Computed values

Compound; Case; Method; Remark; Result
a-InGaZnO (In:Ga:Zn = 1:1:4); Ga atom (bonded to 4 O at 1.82 to 1.88 Å) (the higher in coupling of 2 such), defect-free quenched configuration #4; HSE06 on r2SCAN geometries; "such values missed their lab check; a learned potential made the glass"; quadrupole coupling C_Q of ⁷¹Ga 13.8 MHz
a-InGaZnO (In:Ga:Zn = 2:2:1); "Ga atom (bonded to 4 O; 3.51 Å from the defect) at interstitial H (charge -1; as H on metal; nearest metals In at 1.7 Å, In at 3.1 Å, In at 3.2 Å, Ga at 3.4 Å and Ga at 3.5 Å)"; HSE06 on r2SCAN geometries; "such values missed their lab check; a learned potential made the glass; usually not the lowest form at this charge; includes a lasting rearrangement of the glass"; quadrupole coupling C_Q of ⁷¹Ga -13.1 MHz
low-density amorphous structure of InGaZnO4 at 4.75 grams per cubic centimetre; "Ga atom (bonded to 4 O; 3.52 Å from the defect) at interstitial H (charge -1; as a hydroxyl; nearest metals Zn at 2.6 Å, In at 2.7 Å, Ga at 2.7 Å, Zn at 2.8 Å and Ga at 2.9 Å)"; r2SCAN; "such values missed their lab check; a learned potential made the glass; metals trap two of the electrons, and in HSE06 such forms are almost never as stable as charge +1; includes a lasting rearrangement of the glass; the sign means little, as η is near 1"; "quadrupole coupling C_Q of ⁷¹Ga -16.7 MHz; field-gradient asymmetry η 0.90"
a-InGaZnO (In:Ga:Zn = 3:2:1); Ga atom (bonded to 5 O at 1.83 to 2.16 Å), defect-free quenched configuration #1; r2SCAN with semicore states; "such values missed their lab check; a learned potential made the glass; the sign means little, as η is near 1"; quadrupole coupling C_Q of ⁷¹Ga -18.5 MHz
a-InGaZnO (In:Ga:Zn = 1:3:2); Ga atom (bonded to 4 O at 1.84 to 1.90 Å), defect-free quenched configuration #1; r2SCAN with semicore states; "such values missed their lab check; a learned potential made the glass"; quadrupole coupling C_Q of ⁷¹Ga 13.1 MHz
a-InGaZnO (In:Ga:Zn = 4:1:1); Ga atom (bonded to 5 O at 1.85 to 2.07 Å) (the higher in coupling of 2 such), defect-free quenched configuration #2; LAK on r2SCAN geometries; "such values missed their lab check; a learned potential made the glass"; quadrupole coupling C_Q of ⁷¹Ga -12.1 MHz
amorphous In-Ga-O with In:Ga = 3:1; "Ga atom (bonded to 4 O; 3.77 Å from the defect) at an O vacancy holding one H (charge +1; as H on metal; the missing O was bonded to 2 In and 1 Ga; nearest metals Ga at 1.8 Å, In at 2.6 Å, In at 2.6 Å, Ga at 2.9 Å and In at 3.6 Å)"; LAK on r2SCAN geometries; "such values missed their lab check; a learned potential made the glass"; quadrupole coupling C_Q of ⁷¹Ga 12.0 MHz
non-crystalline Ga2O3; "Ga atom (bonded to 4 O; 3.98 Å from the defect) at an O vacancy (charge +2; the missing O was bonded to 3 Ga; nearest metals Ga at 2.0 Å, Ga at 2.1 Å, Ga at 2.7 Å, Ga at 3.0 Å and Ga at 3.0 Å)"; HSE06 on r2SCAN geometries; "such values missed their lab check; a learned potential made the glass"; quadrupole coupling C_Q of ⁷¹Ga -8.1 MHz
amorphous In-Ga-Zn oxide (In:Ga:Zn = 1:2:1); Ga atom (bonded to 4 O at 1.81 to 1.92 Å), defect-free, quenched sample 1; r2SCAN; "such values missed their lab check; a learned potential made the glass; the sign means little, as η is near 1"; "quadrupole coupling C_Q of ⁷¹Ga 20.6 MHz; field-gradient asymmetry η 0.90"
a-InGaZnO (In:Ga:Zn = 2:1:1); "Ga atom (bonded to 6 O; 3.72 Å from the defect) at an O vacancy holding one H (charge +1; as H on metal; the missing O was bonded to 2 Ga and 1 Zn; nearest metals Ga at 1.9 Å, Zn at 1.9 Å, Ga at 2.4 Å, Ga at 2.4 Å and Ga at 3.4 Å)"; LAK on r2SCAN geometries; "such values missed their lab check; a learned potential made the glass; the sign means little, as η is near 1"; quadrupole coupling C_Q of ⁷¹Ga -15.5 MHz
amorphous In-Ga-O with In:Ga = 1:5; "Ga atom (bonded to 4 O; to 6 O without the defect; 2.00 Å from the defect) at an O vacancy (charge +2; the missing O was bonded to 2 In and 2 Ga; nearest metals Ga at 2.0 Å, In at 2.4 Å, In at 3.0 Å, Ga at 3.1 Å and In at 3.3 Å)"; LAK on r2SCAN geometries; "such values missed their lab check; a learned potential made the glass; includes a lasting rearrangement of the glass"; quadrupole coupling C_Q of ⁷¹Ga -38.6 MHz
a-InGaZnO (In:Ga:Zn = 1:4:1); "Ga atom (bonded to 4 O; 2.34 Å from the defect) at an O vacancy holding one H (charge -1; as H on metal; the missing O was bonded to 3 Ga; nearest metals Ga at 1.5 Å, Ga at 1.6 Å, Ga at 2.1 Å, Ga at 2.7 Å and Ga at 3.4 Å)"; r2SCAN; "such values missed their lab check; a learned potential made the glass; metals trap two of the electrons, and in HSE06 such forms are almost never as stable as charge +1"; "quadrupole coupling C_Q of ⁷¹Ga -20.2 MHz; field-gradient asymmetry η 0.51"
a-InGaZnO (In:Ga:Zn = 2:3:1); "Ga atom (bonded to 4 O and 1 H; to 4 O without the defect; 1.75 Å from the defect) at an O vacancy holding one H (charge -1; as H on metal; the missing O was bonded to 1 In and 2 Ga; nearest metals Ga at 1.6 Å, Ga at 2.2 Å, In at 2.5 Å, Ga at 2.7 Å and Ga at 3.5 Å)"; r2SCAN; "such values missed their lab check; a learned potential made the glass; it may ionize in a larger cell; metals trap two of the electrons, and in HSE06 such forms are almost never as stable as charge +1"; "quadrupole coupling C_Q of ⁷¹Ga -14.9 MHz; field-gradient asymmetry η 0.61"
amorphous Ga-Zn-O with Ga:Zn = 2:1; "Ga atom (bonded to 4 O; 3.77 Å from the defect) at interstitial H (charge -1; as H on metal; nearest metals Zn at 1.6 Å, Zn at 1.7 Å, Zn at 2.4 Å, Zn at 2.8 Å and Ga at 3.5 Å)"; HSE06 on r2SCAN geometries; "such values missed their lab check; a learned potential made the glass; usually not the lowest form at this charge; includes a lasting rearrangement of the glass"; quadrupole coupling C_Q of ⁷¹Ga 23.1 MHz
a-InGaZnO (In:Ga:Zn = 4:2:3); Ga atom (bonded to 4 O at 1.80 to 1.94 Å), defect-free quenched configuration #3; HSE06 on r2SCAN geometries; "such values missed their lab check; a learned potential made the glass"; quadrupole coupling C_Q of ⁷¹Ga -23.8 MHz
a-InGaZnO (In:Ga:Zn = 3:1:2); "Ga atom (bonded to 4 O; 3.08 Å from the defect) at interstitial H (charge +1; as a hydroxyl; nearest metals In at 2.6 Å, In at 2.7 Å, Ga at 2.9 Å, In at 3.0 Å and Ga at 3.1 Å)"; HSE06 on r2SCAN geometries; "such values missed their lab check; a learned potential made the glass"; quadrupole coupling C_Q of ⁷¹Ga -20.6 MHz